DFT results

## graphite (C) [P63/mmc], neutral C interstitial, 48-atom cell, from the pure elements
vdW-DF-C09 results
remark: doubtful: it includes the strain energy of another functional's geometry
energy of formation: 6.42 eV